Computed values

[HISS] m-hafnium(IV) oxide, C–Si complex (C_O–Si_Hf), O site with 3 Hf ligands, mean bond length 2.08 Å, net spin moment 1 μB when the charge is +3 and 0 μB when it is +2 (remark: it has rearranged away from the named sites; such values missed their lab check): emission bandwidth at 0 K for electron capture by a center of charge +3 = 0.59 eV